DFT results

formula & system & theory & remark & result \\
\hline
RuO4 adsorbed on bare monoclinic HfO2(-111) & coverage 0.76 per nm², intact & HSE06-D3//r²SCAN+rVV10 & not checked against measurements; the gap nearly closes, so it's sensitive to the cell and method & electronic adsorption energy ΔE_ads, exothermic negative -1.08 eV \\
SiH4 adsorbed on Mo(110) with an O precoverage of 10.7 nm⁻² & 1.12 nm² cell & RPBE//rev-vdW-DF2 & the same calculation in rev-vdW-DF2 missed its lab check on clean surfaces; an adsorbed state may be short-lived; it may split as it lands; the layer has a lower arrangement that the search missed & adsorbate binding energy (negative = attractive) -0.10 eV \\
EtSH adsorbed on Si(110), with one H on each top Si atom & coverage 0.80 per nm², intact & rev-vdW-DF2//r²SCAN+rVV10 & not checked against measurements & electronic adsorption energy ΔE_ads, exothermic negative -0.28 eV \\
BH2F on Rh(111) & - & r²SCAN+rVV10//rev-vdW-DF2 & the same calculation in rev-vdW-DF2 missed its lab check; some starts fell apart, so it may be short-lived; the slab's lower magnetic state isn't used & adsorbate binding energy (negative = attractive) -0.13 eV; formation energy taking BH3(g), HF(g) and H2(g) as reference states -1.56 eV \\
HN(CH3)2 adsorbed on Si-terminated C49-TiSi2(021) (axes a < c < b) & - & RPBE//rev-vdW-DF2 & the same calculation in rev-vdW-DF2 missed its lab check & adsorbate binding energy (negative = attractive) -0.46 eV; formation energy taking CH4(g), NH3(g) and H2(g) as reference states 1.73 eV \\
WOF4 on α-cristobalite SiO2(101) with 4.9 single silanols per nm² & coverage 0.61 per nm², intact & HSE06-D3//r²SCAN+rVV10 & the same calculation in r2SCAN+rVV10 missed its lab check & electronic adsorption energy ΔE_ads, exothermic negative -1.09 eV \\
AlI* on Al/Ni-terminated NiAl(110) precovered with 3.2 I*/nm² & 0.94 nm² cell & rev-vdW-DF2 & this method missed its lab check on clean surfaces & adsorbate binding energy (negative = attractive) -2.62 eV; weakening of adsorption relative to the clean surface (positive if weaker) -0.20 eV \\
AlEt3 adsorbed on fluorinated monoclinic ZrO2(-111), with 18.0 F per nm² & coverage 0.75 per nm², intact & rev-vdW-DF2//r²SCAN+rVV10 & not checked against measurements; partly dissociated, with a bond stretched by over 18%; counts from the monomer, though the vapour can be largely dimers; the surface is metastable, as it has a lower form; a bond of the surface opens & electronic adsorption energy ΔE_ads, exothermic negative -0.94 eV \\
adsorbed XeF2 on a bare α-Al2O3 (0001) surface & coverage 0.73 per nm², intact & ωB97M-V//r²SCAN+rVV10 & not checked against measurements; at best metastable, as a reacted form is lower in r2SCAN+rVV10 & electronic adsorption energy ΔE_ads, exothermic negative -1.50 eV \\
SiH3(NMe2) adsorbed on AlN(0001), with NH2 on three in four of the top Al atoms and NH3 on the rest & coverage 1.00 per nm², intact & HSE06-D3//r²SCAN+rVV10 & not checked against measurements; the slab has an unscreened polarization field & electronic adsorption energy ΔE_ads, exothermic negative -0.53 eV \\
AlMe3 adsorbed on hydroxylated bixbyite In2O3(111), with 3.4 bridging OH per nm² & coverage 0.56 per nm², intact & RPA@PBEsol//r²SCAN+rVV10 & not checked against measurements; counts from the monomer, though the vapour can be largely dimers; at best metastable, as a reacted form is lower in r2SCAN+rVV10 & electronic adsorption energy ΔE_ads, exothermic negative -1.81 eV \\
O3 on H-terminated Si0.5Ge0.5(100)-(2×1), with one H per dimer atom & coverage 0.82 per nm², intact & r²SCAN+rVV10 & not checked against measurements; one random arrangement of the alloy; at best metastable, as a reacted form is lower in r2SCAN+rVV10; a bond of the surface opens & electronic adsorption energy ΔE_ads, exothermic negative -3.12 eV \\